Computed values

compound  system  method  remark  ²⁷Al principal hyperfine constant Aii (smallest in magnitude) [MHz]  ²⁷Al principal hyperfine constant Aii (middle in magnitude) [MHz]  aluminum-27 A-tensor principal value with the largest magnitude [MHz]
α-Al2O3  C–Hf defect pair (C_O–Hf_Al), charge 0, spin 1/2, about C1 symmetry, nucleus: Al with 5 O at 1.83 to 2.09 Å and 1 C at 1.94 Å, 1.94 Å from the atom with the most spin  DFT-HSE06  the isotropic part lacks core polarization  -20.1  -27.7  -28.3
wurtzite AlN  Hf–Zr defect pair (Hf_Al–Zr_Al), charge +1, spin 1/2, about C1 symmetry, nucleus: Al with 4 N at 1.86 to 1.90 Å, 5.4 Å from the atom with the most spin  DFT-HSE06  the isotropic part lacks core polarization  14.9  15.2  17.5